Calculated properties

At the HSE06 hybrid DFT level, C on O's site with added H near the interface of amorphous Al2O3 on β-Ga2O3(-201) (β-Ga2O3, 0.8 Å from interface 1) (remark: one site in one model; a metastable level; the passivant doesn't stay bonded at the defect; includes a wider rearrangement of the stack; an unsure charge correction; this method missed its lab check) shows an ε(+5/+4) above the β-Ga2O3 valence band maximum of 3.80 eV.
At the r2SCAN meta-GGA level, H interstitial near the interface of a-SiO2 and the (010) face of β-phase Ga2O3 (3.4 Å from interface 1 in a-SiO2, bonded to 1 O for q = +1 and to 1 Si for q = -1) (remark: one site in one model; a metastable level in HSE06; its depth differs with its charge; the same calculation in HSE06 missed its lab check) shows an ε(0/-1) above the β-Ga2O3 valence band maximum of 1.69 eV.